Ga2In3P4Sb in Cm; LDA; V/N 24.3 Å³/atom
MoW3 in Immm, +2% isotropic strain within the (010) plane; r2SCAN+SOC; D(E) averaged from about 0.2 eV below to about 0.2 eV above EF 0.419 states/eV per atom; mean carrier speed at the Fermi energy 7.121 10⁵ m/s; strain-induced change in total energy 20.54 meV per atom; mean biaxial stress (tension positive) 9.857 GPa
MgCdHg2Se4 in Pm; HSE; calculated E_gap 1.08 eV
Pt2ScZn3 in P6/mmm, +1% isotropic strain within the (0001) plane; r2SCAN+D3(BJ); D(E) averaged from about 0.2 eV below to about 0.2 eV above EF 0.529 states/eV per atom; strain-induced change in total energy 2.486 meV per atom; mean biaxial stress (tension positive) 2.362 GPa
Sn2YZn in P4/mmm, in the unit cell of MgYSn2; r²SCAN; (ρλ)_ab 10.40 10⁻¹⁶ Ω m²; c-axis resistivity–mean free path product 13.56 10⁻¹⁶ Ω m²
NaSe in P-1; GGA-PBEsol (remark: without LO-TO splitting); highest optical phonon frequency at Γ 207 1/cm
La2O5Se in Aem2, at a pressure of 4 GPa; GGA-PBEsol; V/N 15.4 Å³/atom
OSeY in Cmce, in the unit cell of YSO; LDA (remark: doubtful: the gap is so narrow that the bands may be crossed or inverted); calculated direct band gap 1.445 eV
Ge2TeSe4S2 in C2, -3% uniaxial strain along [010], other dimensions held; r2SCAN+rVV10; minimum optical phonon frequency ω_min at the Γ point (imaginary modes negative) 63.11 1/cm
Sn2S2SeTe in P3m1; LDA (remark: without LO-TO splitting); highest optical phonon frequency at Γ 313 1/cm
O6PbSn2Sr in R3, under uniaxial strain of +0.8% in the [0001] direction; r²SCAN (remark: without LO-TO splitting); highest optical phonon frequency at Γ 611 1/cm
LaCu2Zn2 in I4/mmm, +2% biaxial strain in the (110) plane; r2SCAN+D3(BJ); V/N 17.8 Å³/atom